| Formula | System | Functional | Remark | Result |
|---|---|---|---|---|
| dried amorphous SiO2 surface exposing strained Si sites (free OH density 1.4 nm⁻²) | reaction [C4H9S]* + Hf(NMe2)4 → NMe2* + [C4H9S]Hf(NMe2)3 (Hf(NMe2)4 = tetrakis(dimethylamido)hafnium) at a full inhibitor layer of butanethiol (bound by BuSH → C4H9S* + H*; 0.7 per nm²), cell footprint 1.45 nm² | r2SCAN+rVV10 | not checked against measurements; an unconfirmed saddle; one patch of a glass that a learned potential made; the slab has a lower form | ETS relative to the separated reactants -0.48 eV; reaction barrier from the adsorbed state 1.67 eV |
| Ru (0001), bare | reaction Ru(EtCp)(dmpd) → C14H19Ru* + H* (by C-H scission; Ru(EtCp)(dmpd) = (2,4-dimethylpentadienyl)(ethylcyclopentadienyl)ruthenium) at a full inhibitor layer of 3-hexyne (bound by hexyne → C6H9* + ½ H2; 3.2 per nm²), less one molecule per cell,, cell footprint 1.57 nm² | rev-vdW-DF2//r2SCAN+rVV10 | not checked against measurements; an unconfirmed saddle | ETS relative to the separated reactants 0.95 eV; reaction barrier from the adsorbed state 1.49 eV; ETS(inhibited) − ETS(uninhibited), each at its best site 2.12 eV |
| amorphous InGaZnO4 with 6.9 OH/nm² | reaction MoO2Cl2 → MoO2Cl* + Cl* at a full inhibitor layer of butanethiol (bound by BuSH + OH* → C4H9S* + H2O; 5.2 per nm²), less one molecule per cell,, cell footprint 1.16 nm² | rev-vdW-DF2//r2SCAN+rVV10 | not checked against measurements; one patch of a glass that a learned potential made; the slab has a lower form; the top may be a constrained point on the way into the layer | ETS relative to the separated reactants -0.36 eV |
| hydrogenated amorphous carbon (a-C:H) with 36% H (modelled as C96H54) | reaction C=C + HF → C(F)-CH of one molecule with one C=C bond, at one 1.35 Å bond picked as typical, with the attacked C bonded to 3 C, and the double bond's other C to 1 H and 2 C at angles of 120° and 124° to the bond | rev-vdW-DF2 on r2SCAN+rVV10 geometries | barely checked against measurements; the glass is a bond-switching model; probably about 0.2 eV too low, to judge by coupled cluster on molecules | transition-state energy relative to the gas-phase molecule and pristine glass 1.72 eV; energy barrier relative to the most stable pre-reaction complex at the bond 2.06 eV |
| W (110), bare | reaction HfCp(NMe2)3 → C11H22HfN3* + H* (by C-H scission; HfCp(NMe2)3 = (cyclopentadienyl)tris(dimethylamido)hafnium) at a full inhibitor layer of butanal (bound by butanal → C4H7O* + ½ H2; 4.0 per nm²), cell footprint 1.48 nm² | optB88-vdW//r2SCAN+rVV10 | not checked against measurements | ETS relative to the separated reactants 1.22 eV; reaction barrier from the adsorbed state 2.07 eV; ETS(inhibited) − ETS(uninhibited), each at its best site 3.74 eV |
| AlN(0001), with NH2 on three in four of the top Al atoms and NH3 on the rest | reaction N-H* + MoO2Br2 → N-MoOBr2(OH)*, 1.00 nm² cell | r2SCAN+rVV10 | this method missed its lab check on barriers; a lower path may exist; a proton moves first, over the path's highest saddle; other bonds change too; the polar slab has an unscreened field | transition-state energy (relative to the separated reactants, after a proton's move) -0.65 eV |
| native copper oxide modeled as Cu2O(100) with 5.6 bridging OH nm⁻² | reaction Ru(EtCp)(dmpd) → C14H19Ru* + H* (by C-H scission; Ru(EtCp)(dmpd) = (2,4-dimethylpentadienyl)(ethylcyclopentadienyl)ruthenium), cell footprint 1.43 nm² | r2SCAN+rVV10 | this method missed its lab check on barriers | ETS relative to the separated reactants 0.40 eV |
| Co (0001), bare | reaction Ru(tmm)(CO)3 → Ru(tmm)(CO)2* + CO* (Ru(tmm)(CO)3 = tricarbonyl(trimethylenemethane)ruthenium) at a full inhibitor layer of ethanol (bound by EtOH → C2H5O* + ½ H2; 5.4 per nm²), cell footprint 1.47 nm² | r2SCAN+rVV10 | not checked against measurements; from a constrained structure, not a true saddle; the inhibitors move aside, over an unknown barrier; the top may be a constrained point on the way into the layer | ETS relative to the separated reactants 1.25 eV; ETS(inhibited) − ETS(uninhibited), each at its best site 3.93 eV |
| Mo (110), bare | reaction Mo(cht)(CO)3 → Mo(cht)(CO)2* + CO* (Mo(cht)(CO)3 = tricarbonyl(cycloheptatriene)molybdenum) at a full inhibitor layer of butylphosphonic acid (bound by BuPO3H2 → PC4H10O3* + ½ H2; 5.9 per nm²), cell footprint 1.54 nm² | r2SCAN+rVV10 | not checked against measurements; a structure isn't fully relaxed; a surface atom is drawn up, over an unknown barrier; from a constrained structure, not a true saddle | ETS relative to the separated reactants 5.69 eV; reaction barrier from the adsorbed state 6.18 eV; ETS(inhibited) − ETS(uninhibited), each at its best site 11.29 eV |
| methylated silica glass (SiCOH) with three Si atoms for every two methyl groups (simulation cell Si27C18O45H54) | reaction Si-O + H2S → Si-SH + H-O of one molecule with one Si-O bond, one site selected for low final-state energy, d(Si–O) = 1.64 Å, ∠Si–O–Si = 134°, attacked Si with 3 O and 1 C neighbors, leaving O with 2 Si | rev-vdW-DF2 on r2SCAN+rVV10 geometries | barely checked against measurements; the glass is a bond-switching model; probably about 0.2 eV too low, to judge by coupled cluster on molecules; includes a lasting rearrangement of the glass | transition-state energy relative to the gas-phase molecule and pristine glass 1.81 eV |
| phosphosilicate glass with one P to eight Si (modelled as Si32P4O74) | reaction Si-O + HF → Si-F + H-O of one molecule with one Si-O bond, at one 1.63 Å bond picked for a low product, with the attacked Si bonded to 4 O, and the leaving O to 2 Si at an angle of 156° to the bond | rev-vdW-DF2 on r2SCAN+rVV10 geometries | barely checked against measurements; the glass is a bond-switching model; probably about 0.2 eV too low, to judge by coupled cluster on molecules | transition-state energy relative to the gas-phase molecule and pristine glass 1.12 eV; energy barrier relative to the most stable pre-reaction complex at the bond 1.00 eV |
| clean TiN(100) surface | reaction [C6H6N]* + Mo(C6H6)2 → [C6H6N]Mo(C6H6)* + C6H6 at a full inhibitor layer of aniline (bound by aniline → C6H6N* + ½ H2; 4.5 per nm²), cell footprint 1.78 nm² | rev-vdW-DF2//r2SCAN+rVV10 | not checked against measurements; a structure isn't fully relaxed; from a constrained structure, not a true saddle | ETS relative to the separated reactants 5.36 eV; reaction barrier from the adsorbed state 5.90 eV |
| amorphous WO3 surface bearing 4.1 OH groups per square nanometer, a model of the native oxide on W metal | reaction [C2H3O2]* + Ru(tmm)(CO)3 → [C2H3O2]Ru(tmm)(CO)2* + CO (Ru(tmm)(CO)3 = tricarbonyl(trimethylenemethane)ruthenium) at a full inhibitor layer of acetic acid (bound by AcOH + OH* → C2H3O2* + H2O; 3.4 per nm²), cell footprint 1.46 nm² | optB88-vdW//r2SCAN+rVV10 | not checked against measurements; an unconfirmed saddle; one patch of a glass that a learned potential made | ETS relative to the separated reactants 0.98 eV; reaction barrier from the adsorbed state 1.95 eV |
| amorphous Si3N4, surface groups: 4.3 NH2/nm² + 4.3 NH/nm² | reaction [C2F3O2]* + Ru(EtCp)2 → EtCp* + [C2F3O2]Ru(EtCp) (Ru(EtCp)2 = bis(ethylcyclopentadienyl)ruthenium) at a full inhibitor layer of CF3COOH (bound by CF3COOH + NH2* → C2O2F3* + NH3; 3.4 per nm²), less one molecule per cell,, cell footprint 1.16 nm² | rev-vdW-DF2//r2SCAN+rVV10 | not checked against measurements; from a constrained structure, not a true saddle; its edge-sharing tetrahedra may be unusually reactive; one patch of a glass that a learned potential made; the slab has a lower form | ETS relative to the separated reactants 4.21 eV; reaction barrier from the adsorbed state 4.95 eV |
| Cu (111), bare | reaction [C2H5O]* + HfCp(NMe2)3 → NMe2* + [C2H5O]Hf(C5H5)(NMe2)2 (HfCp(NMe2)3 = (cyclopentadienyl)tris(dimethylamido)hafnium) at a full inhibitor layer of ethanol (bound by EtOH → C2H5O* + ½ H2; 4.7 per nm²), cell footprint 1.48 nm² | optB88-vdW//r2SCAN+rVV10 | not checked against measurements; an unconfirmed saddle | ETS relative to the separated reactants 0.32 eV; reaction barrier from the adsorbed state 1.11 eV |
| Si(100)-(2×1) with H-Si-Si-H surface dimers (one H per dimer atom) | reaction Si-H* + RuO4 → Si-(RuO4·H)*, cell footprint 1.18 nm² | r2SCAN+rVV10 | this method missed its lab check on barriers; a lower path may exist | ETS relative to the separated reactants -0.24 eV |
| amorphous HfO2 with 6.7 OH per nm² | reaction O-H* + HfCp2Me2 → O-Hf(C5H5)Me2* + CpH (HfCp2Me2 = bis(cyclopentadienyl)dimethylhafnium) at a full inhibitor layer of butanethiol (bound by BuSH + OH* → C4H9S* + H2O; 3.3 per nm²), less one molecule per cell,, 1.19 nm² cell | HSE06-D3(BJ)//r2SCAN+rVV10 | not checked against measurements; one patch of a glass that a learned potential made | ETS relative to the separated reactants 0.29 eV; reaction barrier from the adsorbed state 1.21 eV; ETS(inhibited) − ETS(uninhibited), each at its best site 0.43 eV; ΔE_rxn (separated reactants → adsorbed products) -0.92 eV; reaction energy from the separated reactants to the separated products -0.51 eV |
| OSG network (SiCOH) of composition Si30C10O55H30 with a third as many CH3 groups as silicon atoms | reaction Si-CH3 + HF → Si-F + CH4 of one molecule with one Si-CH3 bond, scission of a representative 1.83 Å bond, with 3 O and 1 C around the attacked silicon and 3 H and 1 Si around the leaving carbon, whose other bonds lie 110°, 110° and 112° from it | PBE0-D3(BJ) on r2SCAN+rVV10 geometries | barely checked against measurements; the glass is a bond-switching model; probably about 0.2 eV too low, to judge by coupled cluster on molecules | transition-state energy relative to the gas-phase molecule and pristine glass 1.55 eV; energy barrier relative to the most stable pre-reaction complex at the bond 1.97 eV |
| disordered RuO2 on Ru(0001) with an OH density of 3.8 nm⁻² (ruthenium native-oxide model) | reaction HfCl4 → HfCl3* + Cl* at a full inhibitor layer of acetylacetone (enol) (bound by Hacac + OH* → C5H7O2* + H2O; 2.5 per nm²), cell footprint 1.57 nm² | r2SCAN+rVV10 | not checked against measurements; one patch of a glass that a learned potential made | ETS relative to the separated reactants -1.00 eV; reaction barrier from the adsorbed state 0.91 eV; ETS(inhibited) − ETS(uninhibited), each at its best site 1.20 eV; ΔE_rxn (separated reactants → adsorbed products) -1.77 eV |
| amorphous Al2O3 with 7.2 OH/nm² | reaction [C6H6N]* + MoOCl4 → Cl* + [C6H6N]MoOCl3 at a full inhibitor layer of aniline (bound by aniline + OH* → C6H6N* + H2O; 4.5 per nm²), cell footprint 1.11 nm² | HSE06-D3(BJ)//r2SCAN+rVV10 | not checked against measurements; a higher saddle may lie on the way; from a constrained structure, not a true saddle; its electronic state is in doubt; one patch of a glass that a learned potential made; the constraint may raise the top; the slab has a lower form | ETS relative to the separated reactants 2.56 eV |
| amorphous TiO2 with 4.1 OH/nm² | reaction O-[C3H9Si]* + MoCl5 → O-MoCl4* + [C3H9Si]Cl at a full inhibitor layer of (dimethylamino)trimethylsilane (bound by SiMe3(NMe2) + H* → SiC3H9* + C2H7N; 3.4 per nm²), less one molecule per cell,, cell footprint 1.46 nm² | r2SCAN+rVV10 | not checked against measurements; from a constrained structure, not a true saddle; one patch of a glass that a learned potential made; the true top may be higher | ETS relative to the separated reactants -0.90 eV; reaction barrier from the adsorbed state 0.04 eV |